The F_O-N_O associate in alpha-Al₂O₃ in R-3c, #167 (defect charge 0, C1 point symmetry) was studied in HSE06 at r2SCAN's lattice, where its average N–Al bond length over 4 bonds to the defect N equals 1.859 Å and its average F–Al bond length over 2 bonds to the defect F equals 1.893 Å.